amorphous InGaZnO4, O atom (bonded to 1 In, 1 Ga and 1 Zn; 3.49 Å from the defect) at an O vacancy holding one H (charge +1; as H on metal; the missing O was bonded to 1 Ga and 2 Zn; nearest metals Zn at 1.8 Å, Zn at 2.6 Å, Ga at 3.5 Å, Zn at 3.6 Å and Zn at 3.6 Å)
functional: r²SCAN
remark: not checked against measurements; a learned potential made the glass; includes a lasting rearrangement of the glass; without the cell's charged background, about 0.2 eV higher per unit of positive charge; with the core hole its sign may differ
initial-state O 1s core-level binding energy shift relative to the O average in the defect-free film: 0.13 eV
defect-induced initial-state shift in the O 1s binding energy of the same atom: -0.14 eV